Simulation summary

Fe2P-type Pd$_2$Si(11$\bar{2}$1)/hexagonal AlN(11$\bar{2}$0) interface; r²SCAN+rVV10 with HSE06 band edges (remark: this method failed a lab check: a barrier's change between two metals on one substrate); n-type SBH 2.94 eV; p-type SBH 2.71 eV
tetragonal SrMoO$_4$(001) covered by monoclinic Y$_2$MoO$_6$(100); r²SCAN+rVV10 with HSE06 band edges; barrier height for holes going from Y$_2$MoO$_6$ to SrMoO$_4$ 1.27 eV; barrier height for electrons going from SrMoO$_4$ to Y$_2$MoO$_6$ -0.58 eV
α-Ga$_2$O$_3$(0001)/Co$_2$B interface; r²SCAN with HSE06 band edges (remark: this method failed its lab check); n-type SBH 0.71 eV; p-type SBH 3.91 eV
AlSb/In0.875Ga0.125As0.5625Sb0.4375 on In0.5Al0.5Sb(001); HSE06+SOC (remark: a layer has next to no gap); barrier height for electrons going from AlSb to In$_{0.875}$Ga$_{0.125}$As$_{0.5625}$Sb$_{0.4375}$ -1.116 eV; barrier height for holes going from AlSb to In$_{0.875}$Ga$_{0.125}$As$_{0.5625}$Sb$_{0.4375}$ -0.158 eV; calculated band gap E$_g$ of AlSb 1.183 eV; calculated band gap E$_g$ of In$_{0.875}$Ga$_{0.125}$As$_{0.5625}$Sb$_{0.4375}$ -0.090 eV
GaN(0001)/TiS interface; r2SCAN; interfacial energy -0.05 J/m²
tetragonal AlInP$_2$(112) [zincblende (110)] covered by cubic AlAs(110); r²SCAN+rVV10 (remark: not checked against measurements); barrier height for holes going from AlAs to AlInP$_2$ 0.11 eV; barrier height for electrons going from AlInP$_2$ to AlAs -0.02 eV
AlN(10$\bar{1}$0)/YC$_2$ interface; r2SCAN; interfacial energy 1.45 J/m²
interface between Tl(0001) and Na$_2$O(110) (antifluorite structure); r²SCAN+rVV10 with HSE06 band edges; n-type SBH 0.76 eV
P42/mnm MoO2(101) on P41212 TeO2(100); r²SCAN+rVV10 with HSE06 band edges (remark: this method failed a lab check: a barrier's change between two metals on one substrate); n-type SBH 1.42 eV; p-type SBH 2.70 eV
F-43m AlP(110) on F-43m GaAs(110); r²SCAN+rVV10 with HSE06 band edges; barrier height for holes going from AlP to GaAs -1.29 eV
6H-SiC(000$\bar{1}$)/Re$_2$P interface; r2SCAN; interfacial energy 1.88 J/m²
Si(111)/ScNi$_2$Ga interface; r²SCAN with HSE06 band edges (remark: this method failed its lab check); n-type SBH 0.25 eV; p-type SBH 0.87 eV